DFT results

* Ba8GaInO24Sb6 (space group #119): r2SCAN+rVV10 V/N 14.4 A^3/atom
* cubic BaO3Ti: Meep, on r2SCAN with the gap of HSE06 extinction ratio of the wire-grid polarizer at 248 nm 29.0 dB, WGP transmittance T at λ = 248 nm 43 %